{"formula": "C17H13NO", "sg": "P-1", "xc": "r2SCAN+rVV10", "volume per atom [Å3/atom]": 9.2}
{"formula": "Cs2CaTa2O7", "sg": "I4/mmm", "xc": "r²SCAN", "volume per atom [Å3/atom]": 16.0}
{"formula": "In2CeRbBr6", "sg": "R3", "xc": "r2SCAN+U", "volume per atom [Å3/atom]": 41.1}
{"formula": "Y6MgTe8", "sg": "Fm-3m", "xc": "r2SCAN+rVV10", "volume per atom [Å3/atom]": 30.5}
{"formula": "AlAg2Mg2", "sg": "Immm", "xc": "r²SCAN", "volume per atom [Å3/atom]": 19.1}
{"formula": "La5FeAg2", "sg": "Pbam", "xc": "r²SCAN", "volume per atom [Å3/atom]": 29.4}
{"formula": "C26H28N4O10", "sg": "P-1", "xc": "r2SCAN+rVV10", "volume per atom [Å3/atom]": 8.9}
{"formula": "Cu6GeNbS8", "sg": "P63mc", "xc": "r²SCAN", "volume per atom [Å3/atom]": 18.9}